Within HSE06, the Te_{O} defect in monoclinic hafnium oxide (charge +1, spin 1/2, on the O site with 3 Hf at a mean 2.08 Å, about C1 symmetry, nucleus: Hf with 6 O at 2.02 to 2.26 Å and 1 Te at 2.93 Å, 2.93 Å from the atom with the most spin) (remark: this charge is never the stable one; the isotropic part lacks core polarization) is found to have a ¹⁷⁷Hf isotropic hyperfine parameter a_iso of 12.7 MHz and an axial part (A∥ − A_iso)/2 of the ¹⁷⁷Hf hyperfine tensor of 1.77 MHz.
Within DD-PBE0 on HSE06 geometries, a nearest-neighbor Al_{Si}–N_{O} pair in zircon-type hafnium silicate (charge +1, spin 1/2, about C1 symmetry, nucleus: Hf with 8 O at 2.04 to 2.42 Å, 3.32 Å from the atom with the most spin) (remark: this charge is never the stable one; the isotropic part lacks core polarization) is found to have a ¹⁷⁷Hf isotropic hyperfine parameter a_iso of 7.58 MHz and an axial part (A∥ − A_iso)/2 of the ¹⁷⁷Hf hyperfine tensor of 1.12 MHz.
A nearest-neighbor Mg_{Hf}–Ta_{Hf} pair in ordered Hf0.5Zr0.5O2 (Pc, No. 7) (polar orthorhombic phase, Hf and Zr in alternate (001) planes, charge -2, spin 1/2, about C1 symmetry, nucleus: Hf with 7 O at 2.04 to 2.27 Å, 3.8 Å from the atom with the most spin) was studied in r²SCAN on HSE06 geometries (remark: hardly checked against measurements for such a metal; the isotropic part lacks core polarization), where its ¹⁷⁷Hf isotropic hyperfine parameter a_iso equals 1.76 MHz and its axial part (A∥ − A_iso)/2 of the ¹⁷⁷Hf hyperfine tensor equals 0.36 MHz.
A nearest-neighbor Hf_{Al}–Zr_{Al} pair in sapphire (alumina) (charge -1, spin 1/2, about C1 symmetry, nucleus: Hf with 6 O at 2.06 to 2.21 Å, part of the defect, 2.56 Å from the atom with the most spin) was studied in PBEsol on HSE06 geometries (remark: hardly checked against measurements for such a metal; the orbital term is left out, and may be large; the isotropic part lacks core polarization), where its ¹⁷⁷Hf isotropic hyperfine parameter a_iso equals 9.60 MHz and its axial part (A∥ − A_iso)/2 of the ¹⁷⁷Hf hyperfine tensor equals -8.46 MHz.
Within HSE06, Hf on La's site next to Hf on La's site in hexagonal La2O3 (P-3m1) (charge -1, spin 1/2, about C1 symmetry, nucleus: Hf with 5 O at 2.05 to 2.16 Å, part of the defect, 7.63 Å from the atom with the most spin) (remark: this charge is never the stable one; the cell is far too small for this state; the isotropic part lacks core polarization) is found to have a ¹⁷⁷Hf isotropic hyperfine parameter a_iso of 4.32 MHz and an axial part (A∥ − A_iso)/2 of the ¹⁷⁷Hf hyperfine tensor of 0.05 MHz.
A nearest-neighbor Hf_{Y}–H_{i} pair in C-type yttrium oxide (charge -1, spin 1/2, on the Y site with 6 O at a mean 2.28 Å, about C1 symmetry, nucleus: Hf with 6 O at 2.06 to 2.14 Å, part of the defect, 3.52 Å from the atom with the most spin) was studied in HSE06 (remark: hardly checked against measurements for such a metal; the isotropic part lacks core polarization), where its ¹⁷⁷Hf isotropic hyperfine parameter a_iso equals 13.4 MHz and its axial part (A∥ − A_iso)/2 of the ¹⁷⁷Hf hyperfine tensor equals 0.21 MHz.